A cadmium dopant on an aluminum site in ordered Al0.25In0.75N (space group P-43m) (1 in 4) was studied in r²SCAN+rVV10, where its ΔE_sub equals 5.19 eV.
A tin dopant on an indium site (site 2 of 5) in ordered In0.625Al0.375P0.5As0.5 (space group P1) (1 in 10) was studied in PBEsol (remark: doubtful), where its ΔE_sub equals 0.88 eV.
Within r2SCAN, a lithium dopant on a platinum site (4-fold site) in jacutingaite (Pt2HgSe3) (1 in 12) is found to have a ΔE_sub of 0.26 eV.
Within PBEsol, a phosphorus dopant on a carbon site (site 5 of 6) in C2 Nb1 Si1 (space group P3m1) (1 in 18) is found to have a ΔE_sub of -0.06 eV.
Within PBE+D3(BJ), a silicon dopant on a gallium site in β-gallium(II) selenide (space group P63/mmc) (1 in 16) (remark: doubtful) is found to have a ΔE_sub of 1.60 eV.
Within MACE-MPA-0 (machine-learned potential), a zinc dopant on an aluminum site in Al1 Nb1 Ru4 Ti2 (space group R-3m) (1 in 4) is found to have a ΔE_sub of 1.44 eV.
A carbon dopant on a nitrogen site in As1 In2 N1 (space group P3m1) (1 in 9) was studied in r2SCAN (remark: doubtful: it includes the strain energy of another functional's geometry), where its ΔE_sub equals 1.45 eV.
Within PET-MAD-S 1.6 (machine-learned potential), a carbon dopant on a nitrogen site in titanium mononitride (1 in 16) is found to have a ΔE_sub of 1.58 eV.